First-principles data

Crystal  System  Functional  Remark  log10 of the net rate per site in s⁻¹ at 150 °C, ignoring competing reactions  log10 of the net rate per site in s⁻¹ at 250 °C, ignoring competing reactions  log10 of the net rate per site in s⁻¹ at 350 °C, ignoring competing reactions
Ru(101̄0) (clean surface)  reaction Hf(NMe2)4 → C8H23HfN4* + H* (by C-H scission; Hf(NMe2)4 = tetrakis(dimethylamido)hafnium) at a full inhibitor layer of (dimethylamino)trimethylsilane (bound by SiMe3(NMe2) → SiC5H14N* + ½ H2; 2.2 per nm²), less one molecule per cell,, 0.92 nm² supercell, gas pressure 10 Pa  transition-state theory on r2SCAN+rVV10  not checked against measurements; assumes that the H is carried off; crowded by its periodic images; its electronic state is in doubt; r2SCAN+rVV10's magnetism here may be an artefact; with estimated vibrations  4.0  2.4  1.0
bare TiN(100)  reaction Mo(CO)6 → Mo(CO)5* + CO* at a full inhibitor layer of 1,3-dimethylimidazol-2-ylidene (bound by IMe → C5H7N2* + ½ H2; 3.4 per nm²), 1.78 nm² cell, gas at 10 Pa  transition-state theory on r2SCAN+rVV10  not checked against measurements; a product has no bond to the surface, and might desorb; an unconfirmed saddle; its electronic state is in doubt; the adsorbed precursor is ionized, so this holds only at about one per cell; the product can fall back, so it assumes a further step that takes 1 s; with estimated vibrations  -6.4  -8.2  -9.4